Simulation summary

Formula; Space group; Case; Theory; Remark; top zone-centre optical mode [cm-1]; observed
Pd2ThSi2; I4/mmm; +1.6% biaxial strain in the (001) plane; PBEsol; without LO-TO splitting; 419; -
molybdenum ditelluride; -; nanosheet; PBE; without LO-TO splitting; 285; -
B2 TiRu; Pm-3m; +2.4% uniaxial strain along [110], other dimensions held; PW91; without LO-TO splitting; 207; -
ordered TlCl0.5I0.5; R-3m; -; MACE-MPA-0 (machine-learned potential); without LO-TO splitting; 108; -
silver bifluoride; R-3m; -; PBEsol; "doubtful; without LO-TO splitting"; 1578; -
LiGa3; Pm-3m; -; PBEsol; without LO-TO splitting; 318; -
diamond cubic silicon; -; -; LAK; without LO-TO splitting; 518; highest zone-centre phonon = 520 cm⁻¹ (Raman scattering)
NaLaTi2O6; P4/mmm; -; PBE; without LO-TO splitting; 749; -